Simulation summary

formula, space group, functional, result, lab value
NiSc3O6, R-3, r2SCAN+U, heat of formation -3.18 eV atom⁻¹, -
CaCl2, P42/mnm, DFT-r2SCAN, volumetric mass density 2.16 g cm⁻³; formation energy ΔEcp relative to the most competing phases -251 meV atom⁻¹; E_coh per atom 4.30 eV atom⁻¹, "CaCl2 (Pnnm): cohesive energy = 1217.4 kJ/mol (298 K, enthalpy of atomisation at 298.15 K); CaCl2 (hydrophilite, Pnnm): density = 2.152 g/cm³ (288 K)"